DFT results

PtTe in R-3m / rev-vdW-DF2 / ΔE_f -0.27 eV per atom
Cl6Na3Sc in #148 / r2SCAN / ΔE_f -2.24 eV per atom
CaPd5 in #191 / r²SCAN+rVV10 / ΔE_f -0.35 eV per atom
Br2La2NaZn5 in #166 / r2SCAN / ΔE_f -0.88 eV per atom
GePtS in #198 / r2SCAN / ΔE_f -0.66 eV per atom
GeMg5Sb2 in #166 / r²SCAN+rVV10 / ΔE_f -0.43 eV per atom
Ag2HgTh in #225 / PBEsol / ΔE_f -0.18 eV per atom
AsLiSSi in #156 / r2SCAN / ΔE_f -0.78 eV per atom